DFT results

crystal & theory & remark & result \\
\hline
amorphous ZrO$_{2}$-doped TiO$_{2}$ (9 mol% ZrO$_{2}$) & r2SCAN with HSE06's shift & a learned potential made the glass & calculated Tauc bandgap E$_{g}$ 4.02 eV; n at 633 nm 2.433 \\
amorphous La$_{2}$O$_{3}$-HfO$_{2}$ (molar ratio 43.9:56.1) & r2SCAN with HSE06's shift & a learned potential made the glass & calculated Tauc bandgap E$_{g}$ 5.31 eV; n at 633 nm 2.064 \\
amorphous HfO$_{2}$-Lu$_{2}$O$_{3}$ (molar ratio 66.7:33.3) & r2SCAN with HSE06's shift & a learned potential made the glass & calculated Tauc bandgap E$_{g}$ 5.40 eV; n at 633 nm 2.012 \\
amorphous Si$_{0.85}$B$_{0.15}$O$_{0.77}$N$_{0.77}$ & r2SCAN with HSE06's shift & a learned potential made the glass & calculated Tauc bandgap E$_{g}$ 4.78 eV; n at 633 nm 1.760 \\
amorphous SiO$_{2}$-B$_{2}$O$_{3}$-Al$_{2}$O$_{3}$-CaO (molar ratio 77.5:11:4.6:6.9) & r2SCAN with HSE06's shift & a learned potential made the glass & calculated Tauc bandgap E$_{g}$ 7.26 eV; n at 633 nm 1.506 \\
amorphous Ga$_{2}$O$_{3}$-ZnO-GeO$_{2}$-WO$_{3}$ (molar ratio 15.6:31.2:30.1:23.1) & r2SCAN with HSE06's shift & a learned potential made the glass & calculated Tauc bandgap E$_{g}$ 4.04 eV; n at 633 nm 1.890 \\
amorphous As20S40Se40 & r2SCAN with HSE06's shift & a learned potential made the glass; this method failed a lab check: Tauc gap, between like materials & calculated Tauc bandgap E$_{g}$ 1.75 eV \\
amorphous Si53Al34Ca13 oxynitride with 20% N & r2SCAN with HSE06's shift & a learned potential made the glass & calculated Tauc bandgap E$_{g}$ 5.58 eV; n at 633 nm 1.668 \\
amorphous Si29Ag8S63 & r2SCAN with HSE06's shift & a learned potential made the glass; this method failed a lab check: Tauc gap, between like materials & calculated Tauc bandgap E$_{g}$ 3.00 eV \\
amorphous Ta$_{2}$O$_{5}$-Bi$_{2}$O$_{3}$-Al$_{2}$O$_{3}$-Nb$_{2}$O$_{5}$ (molar ratio 50:30:12:8) & r2SCAN with HSE06's shift & a learned potential made the glass & calculated Tauc bandgap E$_{g}$ 4.27 eV; n at 633 nm 2.125 \\
amorphous B$_{2}$O$_{3}$-Al$_{2}$O$_{3}$ (35 mol% Al$_{2}$O$_{3}$, balance B$_{2}$O$_{3}$) & r2SCAN with HSE06's shift & a learned potential made the glass & calculated Tauc bandgap E$_{g}$ 6.99 eV; n at 633 nm 1.518 \\
amorphous Si$_{0.83}$Al$_{0.17}$O$_{1.77}$N$_{0.09}$ & r2SCAN with HSE06's shift & a learned potential made the glass & calculated Tauc bandgap E$_{g}$ 6.90 eV; n at 633 nm 1.545 \\